Simulation summary

Ru2Al3 (space group I4/mmm), Br trapped at a vacancy of Ru, Br next to 4 Ru and 5 Al, one Al atom moved from its own site to a site of Ru by PBEsol on rescaled r2SCAN geometries (remark: not checked against measurements; the small cell strains the interstitial, raising its energy) => binding energy of interstitial bromine to the vacancy excluding ZPE (positive for attraction) 4.51 eV, Br–vacancy binding energy (relative to interstitial Br, positive for attraction, with r2SCAN ZPE correction) 4.52 eV